| Compound | Case | Functional | Remark | ¹⁷O C_Q [MHz] |
|---|---|---|---|---|
| InGaZnO4 (amorphous, low density, 5.53 g/cm³) | O atom (bonded to 2 In, 1 Ga and 1 Zn; 3.07 Å from the defect) at interstitial H (charge -1; as a hydroxyl; nearest metals Zn at 2.4 Å, In at 2.5 Å, In at 2.5 Å, In at 2.6 Å and Ga at 2.9 Å) | HSE06 on r2SCAN geometries | such values missed their lab check; a learned potential made the glass; it may ionize in a larger cell; metals trap two of the electrons, and in HSE06 such forms are almost never as stable as charge +1 | -3.94 |